First-principles data

Q: What does DFT (PBEsol) give for R-Nb2O5 (-3% uniaxial deformation along [001], cell otherwise fixed) (remark: doubtful)?
A: The lowest ω_opt(Γ) (< 0 if imaginary) is -52.80 1/cm.

Task: estimate the PET-OMat-S (machine-learned potential) result for InP3Sb4 (Cm) (at the lattice parameters of InB3Sb4) (remark: without LO-TO splitting).
Answer: highest Γ-point phonon frequency 426 1/cm

Task: estimate the r2SCAN meta-GGA result for CsGeSbI6 (P312).
Answer: volume 50.7 Å³ per atom

Task: estimate the MS-B86bl result for TiWZr2Si4 (Pm).
Answer: DOS within ~0.2 eV of E_F 0.525 states/eV per atom

Task: estimate the DFT-LDA result for MoCs2Br5 (P4/mmm) (remark: not the ground state).
Answer: calculated band gap E_g 0.00 eV

Q: What does r²SCAN+D4 give for BSiPN4 (R3) (+1.5% (10-10) biaxial strain) (remark: without LO-TO splitting)?
A: The highest Γ-point phonon frequency is 1346 1/cm.

Task: estimate the DFT-LDA result for TlNiCoMn (F-43m) (at the lattice parameters of MnCoNiSn).
Answer: calculated band gap E_g 0.00 eV

Q: What does r2SCAN meta-GGA give for BaCsSb (P4/nmm)?
A: The volume is 53.4 Å³ per atom.

Q: What does r2SCAN meta-GGA give for HgCdBeSe3 (Cm)?
A: The calculated density is 6.306 g/cm³, the average distance from each atom to its closest neighbor is 2.379 Å, the a is 13.61 Å, the length of lattice vector b is 4.049 Å, the lattice parameter c is 5.925 Å and the β (conventional cell) is 115.7 °.

Task: estimate the DFT (PBEsol) result for ordered InP0.2As0.6Sb0.2 (R3m).
Answer: calculated band gap E_g 0.00 eV

Q: What does SOGGA give for CaCuO2 (P4/mmm) (+1% biaxial strain in the (100) plane)?
A: The DOS within ~0.2 eV of E_F is 0.176 states/eV per atom, the average band velocity magnitude at E_F is 6.677 10⁵ m/s, the strain energy E_s is 1.431 meV per atom and the average in-plane stress (tensile positive) is 2.291 GPa.

Q: What does WC give for PdBaO3 (P63/mmc) (remark: doubtful)?
A: The directionally averaged hole effective mass (harmonic mean) is 2.570 m0.